Simulation summary

According to HSE, Ti2NbRu3 (P4/mmm) has an average DOS within approximately ±0.4 eV of the Fermi level of 0.429 states/eV per atom, a Hill shear modulus of 107.2 GPa, a VRH Young's modulus of 281.6 GPa, a C11 of 417.2 GPa, a C12 of 151.0 GPa and a C13 of 181.0 GPa.

At the HSE level, Nb substituting for Mg in V₂MgO₄ (I4₁/amd, No. 141) (site fraction 1/4) (remark: not the ground state; doubtful: the run may have ended in a false, metastable or unconverged electronic or spin state) shows a spin polarization near the Fermi level of 98.96 %.

According to GGA-PBEsol, rock-salt MgSe (Fm-3m) has a median optical excitation energy of 5.448 eV.

According to r2SCAN+D3(BJ), a sheet of CdBr2 (P63mc) (1 layer) has an electron affinity of 3.60 eV.

According to GW (G₀W₀@HSE06), FeAuBaF₆ (C2, No. 5) has a calculated VBM–CBM gap of 5.08 eV.

At the DFT-LDA level, the (001) surface of HfPdAu2 (Pmmn) (5.0 Å film) shows an average DOS within approximately ±0.2 eV of the Fermi level of 0.528 states/eV per atom.

At the PET-OMat-S+D3(BJ) (machine-learned potential) level, Ag2CdSnTeS2Se (Cm) shows an E_form of -0.29 eV atom⁻¹.

According to r2SCAN+SOC, the (110) surface of MgAg2Zn (Fm-3m) (9.0 Å film) has an average DOS within approximately ±0.2 eV of the Fermi level of 0.323 states/eV per atom.

According to BEEF-vdW, CoRh (P4/mmm, No. 123) has an average DOS within approximately ±0.2 eV of the Fermi level of 1.531 states/eV per atom, a ⟨v_F⟩ of 3.170 10⁵ m/s, a spin polarization near the Fermi level of -29.67 %, a Hill shear modulus of 89.81 GPa, a VRH Young's modulus of 232.0 GPa and a C11 of 326.4 GPa.

According to HSE, a (110) slab of BiAuCa₂ (Fm3̄m, No. 225) (film thickness 10.6 Å) has a calculated VBM–CBM gap of 0.40 eV.

According to r²SCAN, a neutral Al-on-V antisite in VMnAl2 (P4/mmm) (32-atom cell) (remark: doubtful) has an average DOS within approximately ±0.4 eV of the Fermi level of 0.492 states/eV per atom, a spin polarization near the Fermi level of -22.72 %, a total spin magnetic moment of the cell of 24.44 μB and a largest on-site spin moment of 3.096 μB.

According to GGA-PBEsol, the (11-20) surface of O3-NaCoO2 (R-3m) (7.2 Å film) (remark: doubtful) has an ionization energy of 3.61 eV.

At the GGA-PBEsol level, Pd₂BaGe (P6₃/mmc, No. 194) shows an average DOS within approximately ±0.2 eV of the Fermi level of 0.624 states/eV per atom, a Hill shear modulus of 23.99 GPa, a VRH Young's modulus of 64.44 GPa, a C11 of 135.9 GPa, a C12 of 66.22 GPa and a C13 of 34.61 GPa.

According to DFT-LDA, a 2D slab of TeAsCl (P6₃mc, No. 186) (layer number N = 1) (remark: doubtful) has an ionization energy of 7.18 eV.

At the mTASK level, GaAl4As2Sb3 (Cm) shows a photon energy at which the absorption coefficient reaches 10 μm⁻¹ of 3.074 eV, a 589 nm reflectivity of 25.66 %, a real refractive index (589 nm) of 3.052, an imaginary part of the refractive index at 589 nm of 0.035, a real refractive index (193 nm) of 1.739 and an imaginary part of the refractive index at 193 nm of 2.961.

At the r2SCAN+SOC level, Ga substituting for Ge in Al₃Au₄Sr₂Ge (P4̄m2, No. 115) (site fraction 1/4) shows an average DOS within approximately ±0.4 eV of the Fermi level of 0.393 states/eV per atom.

According to GGA-PBEsol, Y substituting for Zr (next to 4 Co and 3 Ni) in Ni₃CoZr₄ (Pmm2, No. 25) (site fraction 1/16) has an average DOS within approximately ±0.4 eV of the Fermi level of 0.812 states/eV per atom.

According to r²SCAN, Pd₄MgSr₂Sb₃ (P4̄m2, No. 115) has an E_form of -0.86 eV atom⁻¹.

At the vdW-DF3-opt2 level, a neutral Ru vacancy in RuCu2Al3 (P4/mmm) (24-atom cell, from the pure elements) (remark: doubtful: it includes the strain energy of another functional's geometry) shows a formation energy E_f of 1.91 eV.

According to r²SCAN, BaCaZnP2 (Cmc21) has an electron effective mass m* of 0.34 m_0.

According to r²SCAN, Rh substituting for Sn in NaCl-type SnTe (site fraction 1/16) (remark: doubtful) has a total spin magnetic moment of the cell of 0.999 μB.

According to PET-MAD-S 1.6 (machine-learned potential), a (100) slab of Zn₃SSe₂ (I4̄m2, No. 119) (film thickness 7.8 Å) has a surface energy of 0.46 J m⁻².

According to HSE, a (101̄0) slab of In₅NiY₃ (P6̄2m, No. 189) (film thickness 6.4 Å) has a calculated VBM–CBM gap of 0.00 eV.

At the HSE level, neutral Cu on the Ru site in Al₄Cu₃Ru (P4/mmm, No. 123) (32-site supercell) shows an average DOS within approximately ±0.4 eV of the Fermi level of 0.229 states/eV per atom.

According to SG4, a film with its surfaces parallel to the (110) planes of Pd₅ZrCa₄ (~10 Å thick ({110} of the parent cubic lattice), outermost Ca replaced by Cd) has a vacuum work function of 4.10 eV.

According to HSE, a (001) slab of IrFe₂ (Cmcm, No. 63) (film thickness 8.0 Å) (remark: not the ground state) has an average DOS within approximately ±0.2 eV of the Fermi level of 0.385 states/eV per atom, a spin polarization near the Fermi level of -16.28 % and a largest on-site spin moment of 3.336 μB.

According to PET-MAD-S 1.6+D3(BJ) (machine-learned potential), ZnHgSSe (Cm, No. 8) has a compression modulus of 60 GPa.

At the HSE12s level, a (010) slab of Zn₃CdS₃Te (Cm, No. 8) (film thickness 7.9 Å) shows an electron affinity of 3.33 eV.

According to PBEsol+DMFT, the (101) surface of HfVAu4 (P4/mmm) (9.6 Å film) has a largest long-lived d-shell local moment in the paramagnetic state of 3.162 μB and a max. d-shell μ_inst of 3.374 μB.

At the GGA-PBEsol level, a (110) slab of Pd₃ZrSc₂ (P4/mmm, No. 123) (film thickness 9.1 Å) shows a surface energy of 1.38 J m⁻².

According to HSE, neutral Bi on the Mg site (site 3 of 5) in BiInMg₁₄ (P4/mmm, No. 123) (32-site supercell) has an average DOS within approximately ±0.4 eV of the Fermi level of 0.365 states/eV per atom.

At the r²SCAN level, a (100) slab of InAu₂Pd (I4̄m2, No. 119) (film thickness 4.1 Å) shows a vacuum work function of 4.73 eV.